Calculated properties

Formula, Case, Method, Remark, Log10 of the uptake rate on TiN(100) over that on SiO2 (250 °C), Log10 of the uptake rate on TiN(100) over that on SiO2 (400 °C), Log10 of the uptake rate on TiN(100) over that on SiO2 (550 °C)
bare TiN(100) against amorphous SiO2 terminated by 4.1 OH per nm², "initial uptake of MoOF4 after the inhibitor acetylacetone (enol) (100 Pa; a layer with a one-molecule gap in each cell wherever it stays), under 10 Pa of precursor", transition-state theory on rev-vdW-DF2//r²SCAN+rVV10 (no better than guessing on published processes), "this method missed its lab check on sticking probabilities; first steps on ideal surfaces, not a film's selectivity; one patch of a glass that a learned potential made; the slab has a lower form; this approach missed its lab check on selectivity; uptake on TiN(100) may be too high", 0.7, 1.5, 2.1